First-principles data

Crystal, Space group, Method, ρ [g/cm³], Decomposition energy ΔEd (compound minus competing phases) [meV per atom], Cohesive energy (E_coh) [eV per atom], DOS at the Fermi level [per eV per atom]
CaRhBe4Ge2, P4/mmm, DFT-r2SCAN, 4.64, 300, 3.99, 0.32